{"compound": "dissociation of adsorbed cyclo[CCHCH(O)CHCH] into cyclo[CCCHCH(O)CH]* and H* on Ir(100)", "method": "rev-vdW-DF2", "breaking C-H bond distance at the TS [angstrom]": 1.57, "abs(ν_imag) at the TS, rigid slab [cm⁻¹]": 868, "net adsorbate charge at the transition state from Bader analysis [e]": -0.85, "ZPE difference between transition state and initial state [eV]": -0.13}